Computed values

| crystal | method | distance to the nearest W atom (at its lowest site) [Å] | height above the clean surface's outermost atom (at its lowest site) [Å] | Bader charge (at its lowest site) [e] | magnitude of its Hirshfeld spin moment (at its lowest site) [μB] |
|---|---|---|---|---|---|
| single Ta atom adsorbed on the W(110) surface at a biaxial tensile strain of 3% | r2SCAN+rVV10 | 2.52 | 1.86 | 0.27 | 0.00 |